DFT results

- gaseous isopropoxodimethylgallium (GaMe2(OiPr)), C atom (bonded to 3 H and Ga; one of 2 alike), isolated molecule: HSE06 ΔSCF on r2SCAN+rVV10 geometries (remark: its lab check passed, but lacked some of these elements) E$_B$(C 1s) (E$_{vac}$ = 0, calibrated to one experimental line) 289.85 eV, C 1s CLS relative to C coordinated to 4 H in an isolated CH$_4$ molecule -0.99 eV
- isolated system of one neutral tin atom and one neutral lanthanum atom, lowest electronic state found, spin-unrestricted: scalar-relativistic r2SCAN S² expectation value at an internuclear distance of 0.35 Å 0.75, S² expectation value at an internuclear distance of 0.4 Å 0.75, S² expectation value at an internuclear distance of 0.45 Å 0.75, S² expectation value at an internuclear distance of 0.5 Å 0.75, S² expectation value at an internuclear distance of 0.6 Å 1.60, S² expectation value at an internuclear distance of 0.7 Å 1.22
- clean Si(111)-2×2 with adatoms, reaction SiH3Cl(g) → SiH2Cl* + H* (dissociative adsorption; SiH2Cl goes to the Si rest atom and H to the Si adatom) at an adatom and the nearest rest atom (bare Si and bare Si), 1.54 nm² cell: RPBE//r2SCAN+rVV10 (remark: not checked against measurements) reactant adsorption energy (negative if bound) 0.16 eV, reaction energy relative to the separated reactants -1.29 eV
- NO adsorbed on Ru(10$\bar{1}$1), 0.93 nm² cell: r2SCAN+rVV10//rev-vdW-DF2 average binding energy per adsorbate at 1.1 per nm², with negative meaning bound -3.19 eV, average binding energy per adsorbate at 3.2 per nm², with negative meaning bound -3.20 eV, average binding energy per adsorbate at 4.3 per nm², with negative meaning bound -3.14 eV, average binding energy per adsorbate at 7.6 per nm², with negative meaning bound -2.91 eV, average binding energy per adsorbate at 8.6 per nm², with negative meaning bound -2.92 eV, average binding energy per adsorbate at 9.7 per nm², with negative meaning bound -2.88 eV
- Sn(OH)$_4$(H$_2$O)$_2$ + C$_2$H$_5$NO$_2$ = Sn(C$_2$H$_4$NO$_2$)(OH)$_3$(H$_2$O) + 2 H$_2$O (aqueous), ligand, in any protonation state: glycinate: PBE0-D3(BJ)/SMD//B3LYP-D4 with 12 explicit outer waters (remark: not checked against measurements, and ωB97M-V/SMD's mean absolute error on binding constants is 1.8 log units) common logarithm of the reaction equilibrium constant at 25 °C 4.4
- interstitial O solute at an asymmetric Σ23 40.5° grain boundary in bcc Mo with (5 $\bar{1}$4 3)/($\bar{5}$ $\bar{1}$3 6) boundary planes, site ranked 63 of 86 from the most stable by a learned potential, 0.66 solute atoms per nm²: RPBE (remark: not checked against measurements; it moved off that site as it relaxed) solute segregation energy with respect to the most stable solute site in bulk Mo (negative for attraction) -1.52 eV
- amorphous Si3N4 with 4.3 NH2 and 4.3 NH per nm², reaction [C11H19O2]* + MoO2Cl2 → Cl* + [C11H19O2]MoO2Cl at a full inhibitor layer of 2,2,6,6-tetramethyl-3,5-heptanedione (enol) (bound by Hthd + NH2* → C11H19O2* + NH3; 1.7 per nm²), 1.16 nm² cell, gas at 10 Pa: transition-state theory on optB88-vdW//r2SCAN+rVV10 (remark: not checked against measurements; from a constrained structure, not a true saddle; its edge-sharing tetrahedra may be unusually reactive; one patch of a glass that a learned potential made; the slab has a lower form; with estimated vibrations) base-10 logarithm of the unimolecular rate constant from the adsorbed state in s⁻¹ at 400 °C -13.1
- zinc-blende InP, Er on In's site, neutral, 1e20 defects/cm³: HSE06 (partly with r2SCAN force constants) + T-matrix and Boltzmann transport (remark: the same calculation in r2SCAN missed its lab check) phonon heat conductivity at a temperature of 200 K 39.4 W m-1 K-1, phonon heat conductivity at a temperature of 400 K 22.0 W m-1 K-1, phonon heat conductivity at a temperature of 600 K 15.2 W m-1 K-1
- O/Cu(111) with 18.2 O atoms nm⁻² adsorbed on the originally clean surface, reaction 1/2 O2(g) → O(surface), 0.66 nm² cell: rev-vdW-DF2//r2SCAN+rVV10 (remark: r2SCAN+rVV10 missed its lab check; a rebuilt layer, which a real surface needn't reach; r2SCAN+rVV10's magnetism here may be an artefact) mean ΔE$_{rxn}$ from zero up to this coverage -1.38 eV, avg. reaction energy, initial coverage 13.7 nm⁻², final coverage as stated -1.12 eV
- Cp(ads) → cyclo[CCHCHCHCH](ads) + H(ads) on the Si-terminated (111) surface of NiSi$_2$: rev-vdW-DF2 C-H bond length in the transition state (breaking bond) 1.75 Å, rigid-slab imaginary frequency at the first-order saddle point, given as a positive number 822 1/cm, net atomic Bader charges summed over the adsorbate in the transition state -1.61 e, ΔE$_{ZPE}$‡ for the forward reaction -0.17 eV
- amorphous SiO$_2$ surface with an OH density of 4.1 nm⁻², reaction O-[C4H12NSi]* + MoF6 → O-MoF5* + [C4H12NSi]F at a full inhibitor layer of bis(dimethylamino)dimethylsilane (bound by SiMe2(NMe2)2 + H* → SiC4H12N* + C2H7N; 2.1 per nm²), 1.45 nm² cell: r2SCAN+rVV10 (remark: not checked against measurements; its electronic state is in doubt; one patch of a glass that a learned potential made; the slab has a lower form) overall energy change of reaction from isolated reactants to isolated products 0.07 eV
- first transition state in the aqueous cleavage of the Al-O bond of [Al(OH)3-OSi(OH)3]⁻ (a cluster model of a silicate of Al) by H2O2 (keeping its O-O bond), 3 further explicit waters, etchant at 1 mol/L, a path on which the metal first binds the new group; at this point: Al-O forms and 3 H transfers: B3LYP-D4/C-PCM interatomic distance r(Al-O) for the bond to the departing group 1.844 Å, magnitude of the imaginary vibrational frequency 829 1/cm, forming Al–O bond distance 2.021 Å, angle of the bond being formed to the leaving-group bond 175 °